TiNbMoGa in P4mm was studied in r2SCAN+SOC, where its N(E) within ~0.4 eV of E_F equals 0.478 states/eV per atom.
YRhAl5 in #123 was studied in hybrid DFT (HSE06), where its bulk modulus B equals 101 GPa.
Within DFT (r2SCAN), Zr6TiBi2 in #189 is found to have a N(E) within ~0.4 eV of E_F of 0.745 states/eV per atom.
TiTaNb2C3 in #160 was studied in DFT (r2SCAN), where its formation energy equals -0.75 eV per atom.
Within N12, a 2D form of In2HfSe3 in #11 (2 monolayers) is found to have a directionally averaged hole effective mass (harmonic mean) of 0.504 m0.
Within LAK, Rb4SSe in #166 (remark: doubtful: it includes the strain energy of another functional's geometry) is found to have a formation energy of -1.25 eV per atom.
In the lab, Ga0.5In0.5P (alloy, F-43m) shows a band gap of 1.9 eV (298 K, direct, random alloy (disordered Ga/In)). Within r2SCANh, InGaP2 in #65 is found to have a calculated VBM–CBM gap of 1.96 eV.
The (010) surface of Mn2HfWO8 in Cmmm (3.5 Å film) was studied in hybrid DFT (HSE06) (remark: not the ground state), where its surface formation energy equals 0.42 J m-2.
ZrPd9Sb2 in #123 was studied in SOGGA11, where its N(E) within ~0.4 eV of E_F equals 0.481 states/eV per atom.
Within r2SCAN+rVV10, In3GaSe2S2 in #156 is found to have a calculated largest eigenvalue gap in the neighborhood of the Fermi level of 0.976 eV and a calculated energy gap between occupied and unoccupied states of 0.976 eV.
the Co4PtNi3 (11-20) surface in #160 (slab thickness = 5.1 Å) was studied in EAM (force field), where its surface formation energy equals 2.27 J m-2.
A neutral vacant Al site in CrPt2Al in #123 (32-atom simulation cell) was studied in PBEsol+DMFT, where its largest long-lived d-shell local moment in the paramagnetic state equals 4.049 μB and its maximum equal-time d-shell moment equals 4.178 μB.
the In4SnTe5 (100) surface in #139 (slab thickness = 4.4 Å) was studied in DFT (PBEsol), where its surface formation energy equals 0.25 J m-2.
Hf4SeS in P-6m2 was studied in r2SCAN+SOC, where its N(E) within ~0.4 eV of E_F equals 0.445 states/eV per atom.
Within MS-PBEl, the MgTiAu4 (010) surface in #65 (slab thickness = 12.9 Å) is found to have a N(E) within ~0.2 eV of E_F of 0.675 states/eV per atom.
the Ga3B2P3Sb2 (11-20) surface in #160 (slab thickness = 7.5 Å) was studied in DFT (PBEsol), where its conduction band minimum below the vacuum level equals 4.30 eV.
Within DFT-LDA, K substituting for Ba in Ba2Mg17 in R-3m (1 in 4) (remark: doubtful: it includes the strain energy of another functional's geometry) is found to have a substitutional energy of 1.21 eV.
SnC2N4 in #224 was studied in DFT (r2SCAN), where its strong-absorption onset (α = 10 μm⁻¹) equals 5.267 eV, its optical reflectance for 589 nm light equals 4.774 %, its real part of the complex refractive index at 589 nm equals 1.559, its extinction coefficient k at 589 nm equals 0.000, its real part of the complex refractive index at 193 nm equals 1.521 and its extinction coefficient k at 193 nm equals 0.942.
K substituting for Rb (site 2 of 2) in Rb2PdF2Cl2 in #25 (substituted fraction x = 1/8) was studied in hybrid DFT (HSE06) (remark: doubtful), where its calculated largest eigenvalue gap in the neighborhood of the Fermi level equals 3.470 eV.
Within hybrid DFT (HSE06), a neutral vacant Zr site in Mg2ZrO4 in #12 (42-atom simulation cell, with respect to the elemental phases) is found to have a defect formation energy of 17.68 eV.
CrMoPt6 in #187 was studied in DFT (r2SCAN) (remark: doubtful: two programs disagree under PBEsol), where its formation energy equals -0.27 eV per atom.
Co15PdMn8Ga8 in #216 was studied in DFT (PBEsol), where its near-E_F spin polarization equals 57.37 % and its maximum local spin moment equals 2.756 μB.
Ta2NbSe12I in #114 was studied in HISS, where its effective mass of electrons equals 0.54 m0.
Within DFT (r2SCAN), ZrNi2Si in #194 is found to have a cell length a of 3.949 Å, a unit-cell parameter c of 8.129 Å, a mass density of 7.161 g/cm3, an average nearest-neighbor distance of 2.445 Å and a shortest nearest-neighbor distance of 2.371 Å.
Cs3TaO4 in #121 was studied in hybrid DFT (HSE06), where its cell volume per atom equals 27.9 Å^3/atom.
Ru2Cu7PtAl4 in #38 was studied in DFT (PBEsol), where its cell volume per atom equals 13.0 Å^3/atom.
Within HSEsol, a neutral vacant Ti site (site 1 of 3) in Ti3CrAl2C2 in #156 (32-atom simulation cell) (remark: doubtful) is found to have a total spin magnetic moment of the cell of 5.828 μB.
Within DFT (r2SCAN), As substituting for P in monazite-type BiPO4 in P21/c (1 in 4) (remark: doubtful) is found to have a substitutional energy of 4.03 eV.
Within DFT (r2SCAN), Y2In4O9 in #8 is found to have a mass density of 6.738 g/cm3, an average nearest-neighbor distance of 2.155 Å, a cell length a of 13.88 Å, a length of lattice vector b of 3.367 Å, a unit-cell parameter c of 8.424 Å and a β (conventional cell) of 102.1 °.
Within DFT (PBEsol), Sb substituting for Te (next to 4 Cd) in Cd3Hg2Se2Te3 in #8 (substituted fraction x = 1/9) is found to have a substitutional energy of 1.45 eV.
the TaPd5Al4 (110) surface in #123 (slab thickness = 6.3 Å) was studied in hybrid DFT (HSE06), where its workfunction equals 4.71 eV.
Within SG4, the HgZn4Te5 (100) surface in #44 (slab thickness = 8.7 Å) is found to have a valence band maximum below the vacuum level of 5.05 eV.